{"compound": "cubic yttria", "system": "defect pair of substitutional N on the O site and substitutional N on the O site (N_{O}–N_{O}), charge +3, spin 1/2, about C1 symmetry, nucleus: Y with 5 O at 2.15 to 2.31 Å and 1 N at 2.62 Å, 3.35 Å from the atom with the most spin", "method": "r²SCAN on HSE06 geometries", "remark": "the isotropic part lacks core polarization", "⁸⁹Y isotropic hyperfine coupling constant [MHz]": -10.3, "axial component b of the ⁸⁹Y hyperfine tensor (where A∥ = a + 2b) [MHz]": -1.97}
{"compound": "zircon-type ZrSiO₄", "system": "defect pair of substitutional Y on the Zr site and substitutional Y on the Zr site (Y_{Zr}–Y_{Zr}), charge -1, spin 1/2, about Cs symmetry, nucleus: Y with 8 O at 2.17 to 2.39 Å, part of the defect, 2.34 Å from the atom with the most spin", "method": "hybrid DFT (HSE06)", "remark": "the isotropic part lacks core polarization", "⁸⁹Y isotropic hyperfine coupling constant [MHz]": 3.62, "axial component b of the ⁸⁹Y hyperfine tensor (where A∥ = a + 2b) [MHz]": 0.13}
{"compound": "aluminum nitride (AlN)", "system": "defect pair of substitutional Y on the Al site and substitutional Zr on the Al site (Y_{Al}–Zr_{Al}), charge -1, spin 1, about Cs symmetry, nucleus: Y with 5 N at 2.18 to 2.87 Å, part of the defect, 2.89 Å from the atom with the most spin", "method": "PBEsol on HSE06 geometries", "remark": "hardly checked against measurements for such a metal; sensitive to the k-mesh; the orbital term is left out, and may be large; the isotropic part lacks core polarization", "⁸⁹Y isotropic hyperfine coupling constant [MHz]": -7.67, "axial component b of the ⁸⁹Y hyperfine tensor (where A∥ = a + 2b) [MHz]": 2.48}
{"compound": "anatase titanium dioxide", "space_group": "I4₁/amd", "system": "defect pair of substitutional N on the O site and substitutional Y on the Ti site (N_{O}–Y_{Ti}), charge -1, spin 1/2, about C2v symmetry, nucleus: Y with 5 O at 2.12 to 2.24 Å and 1 N at 2.34 Å, part of the defect, 2.34 Å from the atom with the most spin", "method": "PBEsol on HSE06 geometries", "remark": "this charge is never the stable one; the isotropic part lacks core polarization", "⁸⁹Y isotropic hyperfine coupling constant [MHz]": 1.95, "axial component b of the ⁸⁹Y hyperfine tensor (where A∥ = a + 2b) [MHz]": -0.69}
{"compound": "monoclinic ZrO2", "space_group": "P21/c", "system": "F on O's site next to Y on Zr's site, charge +1, spin 1/2, on the O site with 3 Zr at a mean 2.09 Å, about C1 symmetry, nucleus: Y with 6 O at 2.17 to 2.40 Å and 1 F at 2.23 Å, part of the defect, 2.4 Å from the atom with the most spin", "method": "r²SCAN on HSE06 geometries", "remark": "the isotropic part lacks core polarization", "⁸⁹Y isotropic hyperfine coupling constant [MHz]": 2.03, "axial component b of the ⁸⁹Y hyperfine tensor (where A∥ = a + 2b) [MHz]": -0.69}
{"compound": "alpha-aluminum oxide", "system": "defect pair of substitutional Y on the Al site and substitutional Zr on the Al site (Y_{Al}–Zr_{Al}), charge -1, spin 1, about C1 symmetry, nucleus: Y with 6 O at 2.10 to 2.30 Å, part of the defect, 2.7 Å from the atom with the most spin", "method": "PBEsol on HSE06 geometries", "remark": "hardly checked against measurements for such a metal; the orbital term is left out, and may be large; the isotropic part lacks core polarization", "⁸⁹Y isotropic hyperfine coupling constant [MHz]": -9.44, "axial component b of the ⁸⁹Y hyperfine tensor (where A∥ = a + 2b) [MHz]": -3.24}
{"compound": "hexagonal lanthana", "system": "defect pair of substitutional Al on the La site and substitutional Y on the La site (Al_{La}–Y_{La}), charge -1, spin 1/2, about Cs symmetry, nucleus: Y with 7 O at 2.20 to 2.99 Å and 1 Al at 3.19 Å, part of the defect and with the most spin", "method": "DD-PBE0 on HSE06 geometries", "remark": "the isotropic part lacks core polarization", "⁸⁹Y isotropic hyperfine coupling constant [MHz]": -8.40, "axial component b of the ⁸⁹Y hyperfine tensor (where A∥ = a + 2b) [MHz]": -1.17}
{"compound": "zircon-type hafnium silicate", "system": "defect pair of antisite Si on the Hf sublattice and substitutional Y on the Hf site (Si_{Hf}–Y_{Hf}), charge 0, spin 1/2, about Cs symmetry, nucleus: Y with 8 O at 2.20 to 2.50 Å, part of the defect, 2.5 Å from the atom with the most spin", "method": "DD-PBE0 on HSE06 geometries", "remark": "a lower, rearranged state exists; the isotropic part lacks core polarization", "⁸⁹Y isotropic hyperfine coupling constant [MHz]": 2.84, "axial component b of the ⁸⁹Y hyperfine tensor (where A∥ = a + 2b) [MHz]": -0.07}